compound	system	functional	remark	result
aqueous Ge(OH)₃-OGe(OH)₃ + HF reaction (Ge–O cleavage, GeO₂ cluster model)	plus 6 explicit H2O, etchant conc. 1 M, proceeding associatively	PBE0-D3(BJ)/SMD//B3LYP-D4	this method missed its lab check	reactant-complex free energy at 25 °C, referenced to the free reactants 5.8 kJ/mol; G(TS1) − G(separated reactants) for Ge–F formation at 25 °C 18.9 kJ/mol; free energy of intermediate 1 (adduct) at 25 °C with respect to the separated reactants 7.9 kJ/mol; Gibbs free energy of the second transition state (H transfer) relative to the separated reactants at 25 °C 10.6 kJ/mol; Gibbs free energy of the second intermediate (adduct) relative to the separated reactants at 25 °C 11.8 kJ/mol; free energy of the third transition state (Ge-O bond breaking) with respect to the isolated reactants at 25 °C 17.2 kJ/mol
reaction in which H₂O₂ in water oxidizes the germanium–tin bond of the GeSn model cluster GeH₂(OH)-SnH₃	3 extra explicit H2O, [etchant] = 1 M, multistep oxidation pathway	PBE0-D3(BJ)/SMD//B3LYP-D4	this method missed its lab check	reactant-complex free energy at 25 °C, referenced to the free reactants 18.8 kJ/mol; ΔG(separated reactants → TS1) for Ge-O formation with 2 H transfers at 25 °C 87.2 kJ/mol; free energy of the adduct intermediate relative to the isolated reactants at 25 °C 84.9 kJ/mol; relative free energy ΔG of transition state 2 (Sn–O formation with rupture of Ge–Sn and O–O) at 25 °C with the separated reactants taken as zero 120.2 kJ/mol; G_rel of the product complex (25 °C, reference: infinitely separated reactants) -331.1 kJ/mol
wet-chemical step in which aqueous HF₂⁻ breaks the Si-Br bond on post-halogen-etch silicon (modeled as the cluster Si(SiH₃)₃-Br)	1 additional explicit water molecule(s), etchant 1 mol/L, associative pathway	r2SCAN-D4/SMD//B3LYP-D4	this method missed its lab check; with so few waters the separated reactants lie too high, so the etchant seems too reactive	reactant-complex free energy at 25 °C, referenced to the free reactants 32.8 kJ/mol; free energy of the adduct intermediate relative to the isolated reactants at 25 °C -3.9 kJ/mol; G_rel of the product complex (25 °C, reference: infinitely separated reactants) -26.0 kJ/mol
Si(CH₃)(NH₂)₂-NHSiH₃ + 2 HF reaction (aqueous, Si-N cleavage, SiCN cluster model)	extra explicit H2O: 3, etchant: 1 mol/L, preassociated, mechanism: associative	ωB97M-V/C-PCM//B3LYP-D4	this method missed its lab check	reactant-complex free energy at 25 °C, referenced to the free reactants 15.3 kJ/mol; free energy of intermediate 1 (adduct) at 25 °C with respect to the separated reactants -33.1 kJ/mol; Gibbs free energy of the second intermediate (adduct) relative to the separated reactants at 25 °C -56.8 kJ/mol; Gibbs free energy of TS3 (Si-F bond formation) relative to the separated reactants at 25 °C -35.6 kJ/mol; free energy of adduct intermediate IM3 with respect to the isolated reactants at 25 °C -74.1 kJ/mol; ΔG(TS4) vs. separated reactants (H transfer, 25 °C) -49.7 kJ/mol
Si–N bond cleavage in Si(CH₂SiH₃)(OH)₂-NHSiH₃ (SiCN cluster model) by HF with H₃PO₄ in aqueous solution	extra explicit H2O: 3, etchant: 1 mol/L, preassociated, mechanism: associative	r2SCAN-D4/SMD//B3LYP-D4	this method missed its lab check	reactant-complex free energy at 25 °C, referenced to the free reactants 16.2 kJ/mol; first transition-state free energy with respect to infinitely separated reactants (silicon–fluorine bond formation and hydrogen transfer, 25 °C) 38.8 kJ/mol; free energy of the adduct intermediate relative to the isolated reactants at 25 °C -11.1 kJ/mol; relative free energy of TS2 at 25 °C (Si-N cleavage, separated reactants taken as zero) -4.6 kJ/mol; G_rel of the product complex (25 °C, reference: infinitely separated reactants) -63.9 kJ/mol
N(CH₃)₄⁺-assisted Ge–Si cleavage by aqueous OH⁻ in the GeH(OH)₂-SiH₃ model of SiGe	extra explicit H2O: 3, etchant: 1 mol/L, preassociated, mechanism: associative	ωB97M-V/SMD//B3LYP-D4	this method missed its lab check	reactant-complex free energy at 25 °C, referenced to the free reactants 3.1 kJ/mol; ΔG(separated reactants → TS1) for Ge-O formation with 2 H transfers at 25 °C 29.5 kJ/mol; free energy of intermediate 1 (adduct) at 25 °C with respect to the separated reactants 8.0 kJ/mol; relative free energy of TS2 at 25 °C (Ge-Si cleavage, separated reactants taken as zero) 71.5 kJ/mol; Gibbs free energy change at 25 °C from the separated reactants to the second intermediate, with the bond broken and a new group bonded to the central atom 65.7 kJ/mol; Gibbs free energy of TS3 (H transfer) relative to the separated reactants at 25 °C 71.9 kJ/mol
aqueous Ti(OH)₂F-OTi(OH)₃ + HCl reaction (Ti–O cleavage, TiO₂ cluster model)	reactants plus 3 explicit H2O, preformed etchant complex conc. 1 M, incoming group attaches to the metal first	PBE0-D3(BJ)/SMD//B3LYP-D4	this method missed its lab check; includes the metal's uptake of water; the metal may hold too few waters; forms with a further bridge, which can be much lower, were left out	reactant-complex free energy at 25 °C, referenced to the free reactants -23.3 kJ/mol; G(TS1) − G(separated reactants) for Ti–Cl formation at 25 °C 23.4 kJ/mol; Gibbs free energy change from the separated reactants to the bond-intact intermediate bearing a new non-water ligand on the metal center at 25 °C -5.7 kJ/mol; relative free energy of TS2 at 25 °C (Ti-O cleavage, separated reactants taken as zero) 13.8 kJ/mol; G_rel of the product complex (25 °C, reference: infinitely separated reactants) 3.0 kJ/mol
the aqueous cleavage of the In-As bond of In(OH)2(H2O)-AsH2 (a cluster model of InAs) by water	2 further explicit waters, in pure water, hydrolysis	PBE0-D3(BJ)/SMD//B3LYP-D4	this method missed its lab check; includes the metal's uptake of water; the metal may hold too few waters	reactant-complex free energy at 25 °C, referenced to the free reactants -13.2 kJ/mol; Gibbs free energy of TS1 relative to the separated reactants (3 H transfers) at 25 °C 83.5 kJ/mol; free energy ΔG of the uncleaved intermediate (no group other than water added to the metal) measured from the separate reactants at 25 °C 49.6 kJ/mol; relative free energy of TS2 at 25 °C (In-As cleavage, separated reactants taken as zero) 62.8 kJ/mol; G_rel of the product complex (25 °C, reference: infinitely separated reactants) 55.7 kJ/mol
the aqueous cleavage of the Ge-H bond of Ge(SiH3)3-H (a cluster model of SiGe) by NH2O⁻	3 further explicit waters, etchant at 1 mol/L, associative path	ωB97M-V/C-PCM//B3LYP-D4	this method missed its lab check	reactant-complex free energy at 25 °C, referenced to the free reactants 30.0 kJ/mol; G(TS1) − G(separated reactants) for Ge–O formation at 25 °C 96.0 kJ/mol; free energy of the adduct intermediate relative to the isolated reactants at 25 °C 80.1 kJ/mol; G_rel of the second TS (Ge–H bond rupture with H transfer, 25 °C, zero at the isolated reactants) 125.1 kJ/mol; G_rel of the product complex (25 °C, reference: infinitely separated reactants) 39.7 kJ/mol
B–O bond breaking by OH⁻(aq) in the B(OH)₂-OSi(OH)₃ cluster model of borosilicate glass	plus 4 explicit H2O, etchant conc. 1 M, proceeding associatively	PBE0-D3(BJ)/SMD//B3LYP-D4	this method missed its lab check	reactant-complex free energy at 25 °C, referenced to the free reactants -30.5 kJ/mol; first transition-state free energy with respect to infinitely separated reactants (boron–oxygen bond formation and hydrogen transfer, 25 °C) 7.7 kJ/mol; free energy of the adduct intermediate relative to the isolated reactants at 25 °C -31.1 kJ/mol; relative free energy of TS2 at 25 °C (B-O cleavage, separated reactants taken as zero) 10.9 kJ/mol; G_rel of the product complex (25 °C, reference: infinitely separated reactants) -26.9 kJ/mol
the aqueous cleavage of the Si-N bond of Si(NH2)3-NH2 (a cluster model of silicon nitride) by F⁻	2 further explicit waters, etchant at 1 mol/L, associative path	ωB97M-V/SMD//B3LYP-D4	this method missed its lab check	reactant-complex free energy at 25 °C, referenced to the free reactants 29.6 kJ/mol; G(TS1) − G(separated reactants) for Si–F formation at 25 °C 65.4 kJ/mol; free energy of intermediate 1 (adduct) at 25 °C with respect to the separated reactants 45.7 kJ/mol; Gibbs free energy of the second transition state (H transfer) relative to the separated reactants at 25 °C 47.4 kJ/mol; Gibbs free energy of the second intermediate (adduct) relative to the separated reactants at 25 °C 37.6 kJ/mol; free energy of the third transition state (Si-N bond breaking) with respect to the isolated reactants at 25 °C 59.5 kJ/mol
the aqueous cleavage of the Si-Ge bond of SiH2(GeH3)-GeH3 (a cluster model of SiGe) by water	no further explicit waters, etchant at 1 mol/L, direct path with no adduct	ωB97M-V/C-PCM//B3LYP-D4	this method missed its lab check	reactant-complex free energy at 25 °C, referenced to the free reactants 19.2 kJ/mol; free-energy barrier from the separated reactants for Si–O bond formation and Si–Ge bond cleavage with hydrogen transfer at 25 °C 163.3 kJ/mol; G_rel of the product complex (25 °C, reference: infinitely separated reactants) -33.9 kJ/mol
aqueous cleavage of the In-O bond of In(OH)2(H2O)-OSn(OH)3 (a cluster model of an oxide of In, Ga, Zn or Sn, such as IGZO or ITO) by oxalic acid	explicit solvation by 3 further H2O, 1 mol dm⁻³ etchant, mechanism in which the metal first coordinates the new ligand	r2SCAN-D4/SMD//B3LYP-D4	this method missed its lab check; includes the metal's uptake of water; the metal may hold too few waters; forms with a further bridge, which can be much lower, were left out	reactant-complex free energy at 25 °C, referenced to the free reactants -69.3 kJ/mol; G(TS1) − G(separated reactants) for In–O formation at 25 °C -39.0 kJ/mol; relative Gibbs energy of intermediate 1 (bond intact, new group other than H2O on the metal center, 25 °C, separated reactants = 0) -137.7 kJ/mol; Gibbs free energy of the second intermediate (bond intact, new non-water ligand on the metal) relative to the separated reactants at 25 °C -165.0 kJ/mol; G_rel of the product complex (25 °C, reference: infinitely separated reactants) -58.0 kJ/mol
H₃O⁺-promoted hydrolysis of the Si–O bond in the Sn silicate model cluster SiF₃-OSn(OH)₃ in water	plus 3 explicit H2O, etchant conc. 1 M, proceeding associatively	LC-ωPBE-D3(BJ)/SMD//B3LYP-D4	this method missed its lab check; includes the metal's uptake of water; the metal may hold too few waters; forms with a further bridge, which can be much lower, were left out	reactant-complex free energy at 25 °C, referenced to the free reactants -27.1 kJ/mol; first transition-state free energy with respect to infinitely separated reactants (silicon–oxygen bond formation and hydrogen transfer, 25 °C) -6.8 kJ/mol; free energy of intermediate 1 (adduct) at 25 °C with respect to the separated reactants -18.0 kJ/mol; Gibbs free energy of the second intermediate (adduct) relative to the separated reactants at 25 °C -14.9 kJ/mol; free energy of the third transition state (Si-O bond breaking) with respect to the isolated reactants at 25 °C 4.7 kJ/mol; G_rel of the product complex (25 °C, reference: infinitely separated reactants) -13.5 kJ/mol
Si–N bond-breaking reaction between H₂F₃⁻ and a cluster mimicking silicon nitride (Si(NHSiH₃)(OH)₂-NHSiH₃) under aqueous conditions	plus 3 explicit H2O, etchant conc. 1 M, proceeding associatively	PBE0-D3(BJ)/SMD//B3LYP-D4	this method missed its lab check	reactant-complex free energy at 25 °C, referenced to the free reactants 8.9 kJ/mol; first transition-state free energy with respect to infinitely separated reactants (silicon–fluorine bond formation and hydrogen transfer, 25 °C) 55.5 kJ/mol; free energy of the adduct intermediate relative to the isolated reactants at 25 °C -2.0 kJ/mol; relative free energy of TS2 at 25 °C (Si-N cleavage, separated reactants taken as zero) 8.7 kJ/mol; G_rel of the product complex (25 °C, reference: infinitely separated reactants) -37.6 kJ/mol
aqueous oxidation of the Si-Si bond of SiF3-SiH2PH2 (a cluster model of phosphorus-doped silicon) by H2O2	3 extra explicit H2O, [etchant] = 1 M, multistep oxidation pathway	DLPNO-CCSD(T)/CBS//B3LYP-D4 plus ωB97M-V/SMD solvation	this method missed its lab check	reactant-complex free energy at 25 °C, referenced to the free reactants 28.9 kJ/mol; G(TS1) − G(separated reactants) for Si–O formation at 25 °C 46.2 kJ/mol; free energy of intermediate 1 (adduct) at 25 °C with respect to the separated reactants 44.0 kJ/mol; Gibbs free energy of the second intermediate (adduct) relative to the separated reactants at 25 °C 48.8 kJ/mol; Gibbs energy of the third transition state relative to the separated reactants (Si-O forming, Si-Si breaking, O-O breaking and H transfer, 25 °C) 60.4 kJ/mol; G_rel of the product complex (25 °C, reference: infinitely separated reactants) -516.6 kJ/mol
aqueous Zr(OH)₃-OZr(OH)₃ + H₃PO₄ reaction (Zr–O cleavage, ZrO₂ cluster model)	no additional explicit H2O molecules, 1 mol/L etchant, path in which the incoming group first binds to the metal	ωB97M-V/C-PCM//B3LYP-D4	this method missed its lab check; includes the metal's uptake of water; the metal may hold too few waters; forms with a further bridge, which can be much lower, were left out	reactant-complex free energy at 25 °C, referenced to the free reactants 0.3 kJ/mol; relative Gibbs energy of intermediate 1 (bond intact, new group other than H2O on the metal center, 25 °C, separated reactants = 0) -11.3 kJ/mol; Gibbs free energy of the second intermediate (bond intact, new non-water ligand on the metal) relative to the separated reactants at 25 °C -55.8 kJ/mol; Gibbs free energy of TS3 (H transfer) relative to the separated reactants at 25 °C -14.0 kJ/mol; Gibbs free energy of the third intermediate (bond intact, new non-water ligand on the metal) relative to the separated reactants at 25 °C -31.3 kJ/mol; relative Gibbs energy of TS4 (Zr-O bond forming, 25 °C, separated reactants = 0) -13.2 kJ/mol
aqueous silicon–hydrogen bond oxidation in the Si(SiH₃)₃–H cluster model of Si with HO₂⁻ as the oxidant	4 extra explicit H2O, [etchant] = 1 M, multistep oxidation pathway	ωB97M-V/SMD//B3LYP-D4	this method missed its lab check	reactant-complex free energy at 25 °C, referenced to the free reactants 26.2 kJ/mol; G(TS1) − G(separated reactants) for Si–O formation at 25 °C 34.8 kJ/mol; free energy of the adduct intermediate relative to the isolated reactants at 25 °C 23.6 kJ/mol; G_rel of the product complex (25 °C, reference: infinitely separated reactants) -402.3 kJ/mol
the aqueous oxidation of the Ge-Si bond of Ge(SiH3)2(OH)-SiH3 (a cluster model of SiGe) by H2O2 with HF	3 further explicit waters, etchant at 1 mol/L, its parts already together, multistep oxidation	ωB97M-V/SMD//B3LYP-D4	this method missed its lab check	reactant-complex free energy at 25 °C, referenced to the free reactants 16.9 kJ/mol; G(TS1) − G(separated reactants) for Si–F formation at 25 °C 61.3 kJ/mol; ΔG(IM1) vs. separated reactants (bond intact, 25 °C) 42.1 kJ/mol; relative free energy of TS2 at 25 °C (Ge-Si cleavage, separated reactants taken as zero) 61.3 kJ/mol; free energy of INT2 (bond broken, no replacement group bound) with respect to the isolated reactants at 25 °C 19.6 kJ/mol; Gibbs energy of the third transition state relative to the separated reactants (Ge-O forms, O-O breaks and 3 H transfers, 25 °C) 71.4 kJ/mol
H₃O⁺-assisted cleavage of the Si–N bond of SiF₃-NHSiF₃ (a Si3N4 model cluster) by HF in water	extra explicit H2O: 3, etchant: 1 mol/L, preassociated, mechanism: associative	r2SCAN-D4/SMD//B3LYP-D4	this method missed its lab check	reactant-complex free energy at 25 °C, referenced to the free reactants 29.3 kJ/mol; free energy of intermediate 1 (adduct) at 25 °C with respect to the separated reactants 10.1 kJ/mol; Gibbs free energy of the second transition state (H transfer) relative to the separated reactants at 25 °C 18.4 kJ/mol; Gibbs free energy of the second intermediate (adduct) relative to the separated reactants at 25 °C -0.8 kJ/mol; free energy of the third transition state (Si-N bond breaking) with respect to the isolated reactants at 25 °C 5.0 kJ/mol
hydrolysis of the Ti–O bond in the TiO₂ cluster model Ti(OH)₃-OTi(OH)₃ by H2O in aqueous solution	4 extra explicit H2O, pure water, hydrolysis reaction	ωB97M-V/SMD//B3LYP-D4	this method missed its lab check; includes the metal's uptake of water; the metal may hold too few waters; forms with a further bridge, which can be much lower, were left out	reactant-complex free energy at 25 °C, referenced to the free reactants -4.2 kJ/mol; free energy change from the separate reactants to the Ti-O bond-breaking transition state at 25 °C 36.5 kJ/mol; G_rel of the product complex (25 °C, reference: infinitely separated reactants) 29.5 kJ/mol
aqueous cleavage of the Si-Si bond of SiH-Si at a corner of a ten-atom cage cut from silicon and capped with H, as on a (111) face (a cluster model of silicon) by HF with H3O⁺	direct reaction with 1 M pre-associated etchant without forming an adduct, 3 extra explicit solvent waters	PBE0-D3(BJ)/SMD//B3LYP-D4	this method missed its lab check	reactant-complex free energy at 25 °C, referenced to the free reactants 27.5 kJ/mol; activation free energy with respect to the isolated reactants at 25 °C (Si–Si scission with Si–F formation and 3 H transfers) 161.5 kJ/mol; G_rel of the product complex (25 °C, reference: infinitely separated reactants) -3.8 kJ/mol
reaction of the HF₂⁻ anion with Zr(OH)₃–OZr(OH)₃ (model compound for ZrO₂) that cleaves the Zr–O linkage in water	1 supplementary explicit water, [etchant] 1 mol/L, the new group coordinating to the metal as the first step	r2SCAN-D4/SMD//B3LYP-D4	this method missed its lab check; includes the metal's uptake of water; the metal may hold too few waters; with so few waters the separated reactants lie too high, so the etchant seems too reactive; forms with a further bridge, which can be much lower, were left out	reactant-complex free energy at 25 °C, referenced to the free reactants -13.9 kJ/mol; G(TS1) − G(separated reactants) for Zr–F formation at 25 °C 0.2 kJ/mol; relative Gibbs energy of intermediate 1 (bond intact, new group other than H2O on the metal center, 25 °C, separated reactants = 0) -69.9 kJ/mol; free energy of the second transition state (formation of the Zr–F bond) relative to the isolated reactants at 25 °C -46.1 kJ/mol; Gibbs free energy of the second intermediate (bond intact, new non-water ligand on the metal) relative to the separated reactants at 25 °C -120.5 kJ/mol; Gibbs free energy of TS3 (H transfer) relative to the separated reactants at 25 °C -68.6 kJ/mol
F⁻-induced Si-Ge bond rupture with NH₄⁺ present in the SiH₂(GeH₃)-GeH₃ cluster model of SiGe in aqueous media	extra explicit H2O: 3, etchant: 1 mol/L, preassociated, mechanism: associative	r2SCAN-D4/SMD//B3LYP-D4	this method missed its lab check	reactant-complex free energy at 25 °C, referenced to the free reactants 27.6 kJ/mol; G(TS1) − G(separated reactants) for Si–F formation at 25 °C 70.3 kJ/mol; free energy of intermediate 1 (adduct) at 25 °C with respect to the separated reactants 52.2 kJ/mol; Gibbs free energy change at 25 °C from the separated reactants to the second intermediate, with the bond broken and a new group bonded to the central atom 76.1 kJ/mol; G_rel of intermediate 3 (bond cleaved, new substituent on the central atom, 25 °C, zero at isolated reactants) 81.5 kJ/mol; ΔG(TS4) vs. separated reactants (H transfer, 25 °C) 83.9 kJ/mol
the aqueous cleavage of the B-O bond of B(OH)2-OSi(OH)3 (a cluster model of borosilicate glass) by H3PO4	1 further explicit water, etchant at 1 mol/L, associative path	ωB97M-V/SMD//B3LYP-D4	this method missed its lab check	reactant-complex free energy at 25 °C, referenced to the free reactants 7.9 kJ/mol; G(TS1) − G(separated reactants) for B–O formation at 25 °C 40.9 kJ/mol; free energy of the adduct intermediate relative to the isolated reactants at 25 °C 40.1 kJ/mol; free energy of the second transition state (B–O bond breaking and hydrogen transfer) with respect to the isolated reactants at 25 °C 49.8 kJ/mol; G_rel of the product complex (25 °C, reference: infinitely separated reactants) 19.1 kJ/mol
OH⁻-mediated Si–O bond scission in aqueous Si(CH₂Cl)(CH₃)₂-OSiH₃ (a molecular model of a silylated oxide or low-dielectric-constant film)	plus 3 explicit H2O, etchant conc. 1 M, proceeding associatively	LC-ωPBE-D3(BJ)/SMD//B3LYP-D4	this method missed its lab check	reactant-complex free energy at 25 °C, referenced to the free reactants 32.7 kJ/mol; G(TS1) − G(separated reactants) for Si–O formation at 25 °C 73.5 kJ/mol; free energy of the adduct intermediate relative to the isolated reactants at 25 °C 61.8 kJ/mol; relative free energy of TS2 at 25 °C (Si-O cleavage, separated reactants taken as zero) 69.2 kJ/mol; G_rel of the product complex (25 °C, reference: infinitely separated reactants) 7.0 kJ/mol
aqueous oxidation of the Si-Si bond of SiH(NH2)2-SiH3 (a cluster model of silicon-rich nitride) by peracetic acid	3 extra explicit H2O, [etchant] = 1 M, multistep oxidation pathway	ωB97M-V/C-PCM//B3LYP-D4	this method missed its lab check	reactant-complex free energy at 25 °C, referenced to the free reactants 28.4 kJ/mol; G(TS1) − G(separated reactants) for Si–O formation at 25 °C 42.0 kJ/mol; free energy of the adduct intermediate relative to the isolated reactants at 25 °C -10.8 kJ/mol; ΔG(TS2) vs. separated reactants, 2 Si–O bonds forming, Si–Si breaking, O–O breaking, T = 25 °C 20.6 kJ/mol; G_rel of the product complex (25 °C, reference: infinitely separated reactants) -583.0 kJ/mol
reaction of the OH⁻ anion with Si(SiH₃)₂(OH)–GeH₃ (model compound for SiGe) that cleaves the Si–Ge linkage in water	plus 3 explicit H2O, etchant conc. 1 M, proceeding associatively	ωB97M-V/SMD//B3LYP-D4	this method missed its lab check	reactant-complex free energy at 25 °C, referenced to the free reactants -17.0 kJ/mol; first transition-state free energy with respect to infinitely separated reactants (silicon–oxygen bond formation and hydrogen transfer, 25 °C) 31.5 kJ/mol; free energy of intermediate 1 (adduct) at 25 °C with respect to the separated reactants -0.8 kJ/mol; Gibbs free energy change at 25 °C from the separated reactants to the second intermediate, with the bond broken and a new group bonded to the central atom -21.7 kJ/mol; Gibbs free energy of TS3 (H transfer) relative to the separated reactants at 25 °C -2.8 kJ/mol; G_rel of the product complex (25 °C, reference: infinitely separated reactants) -82.4 kJ/mol
H₃O⁺-mediated Si–N hydrolysis in the SiN_x cluster model Si(NH₂)₂(OH)-NHSiH₃ in aqueous acid	1 additional explicit water molecule(s), etchant 1 mol/L, associative pathway	PBE0-D3(BJ)/SMD//B3LYP-D4	this method missed its lab check; with so few waters the separated reactants lie too high, so the etchant seems too reactive	reactant-complex free energy at 25 °C, referenced to the free reactants -44.2 kJ/mol; G(TS1) − G(separated reactants) for Si–O formation at 25 °C -23.9 kJ/mol; free energy of intermediate 1 (adduct) at 25 °C with respect to the separated reactants -32.7 kJ/mol; free energy at 25 °C of the second activated complex (2 hydrogen transfers) relative to the sum of the individual reactant free energies -10.8 kJ/mol; Gibbs free energy of the second intermediate (adduct) relative to the separated reactants at 25 °C -95.3 kJ/mol; free energy of the third transition state (2 hydrogen transfers) relative to the isolated reactants at 25 °C -8.7 kJ/mol
the aqueous cleavage of the Ga-N bond of GaCl2(H2O)-NH2 (a cluster model of GaN) by acid hydrolysis with H3O⁺	3 further explicit waters, etchant at 1 mol/L, hydrolysis	LC-ωPBE-D3(BJ)/SMD//B3LYP-D4	this method missed its lab check; includes the metal's uptake of water; the metal may hold too few waters	reactant-complex free energy at 25 °C, referenced to the free reactants 22.7 kJ/mol
hydrolysis of the Sc–O bond in the Sc₂O₃ cluster model Sc(OH)₂(H₂O)-OSc(OH)₂(H₂O) by H2O in aqueous solution	3 extra explicit H2O, pure water, hydrolysis reaction	ωB97M-V/SMD//B3LYP-D4	this method missed its lab check; includes the metal's uptake of water; the metal may hold too few waters; forms with a further bridge, which can be much lower, were left out	reactant-complex free energy at 25 °C, referenced to the free reactants -74.1 kJ/mol; free energy change from the separate reactants to the Sc-O bond-breaking transition state at 25 °C -35.6 kJ/mol; G_rel of the product complex (25 °C, reference: infinitely separated reactants) -45.8 kJ/mol
splitting of the silicon model compound Si(SiH₃)(OH)₂-SiH₃ at the Si-Si bond by the HF₂⁻ anion in water	plus 6 explicit H2O, etchant conc. 1 M, proceeding associatively	ωB97M-V/SMD//B3LYP-D4	this method missed its lab check	reactant-complex free energy at 25 °C, referenced to the free reactants 17.2 kJ/mol; G(TS1) − G(separated reactants) for Si–F formation at 25 °C 45.5 kJ/mol; free energy of intermediate 1 (adduct) at 25 °C with respect to the separated reactants 35.4 kJ/mol; Gibbs free energy of TS2 (Si–Si bond cleavage) relative to the separated reactants at 25 °C 57.1 kJ/mol; Gibbs free energy change at 25 °C from the separated reactants to the second intermediate, with the bond broken and a new group bonded to the central atom 38.8 kJ/mol; Gibbs free energy of TS3 (H transfer) relative to the separated reactants at 25 °C 40.9 kJ/mol